Calculated properties

Task: estimate the HSEsol result for Cd$_8$InAl$_7$Sb$_8$Te$_8$ in No. 1.
Answer: magnetic moment 0.00 Bohr magnetons per atom

Task: estimate the r2SCAN result for Ag$_7$CoCr$_8$Zr$_8$S$_{32}$ in No. 42.
Answer: B$_0$ 79 GPa

Q: What does r2SCAN+rVV10 give for a (11-20) slab of Hf$_2$O (hafnium oxide) in No. 162?
A: The work function Φ is 3.81 eV.

Q: What does r2SCAN give for perite (PbBiO$_2$Cl)?
A: The E$_f$ is -1.43 eV per atom.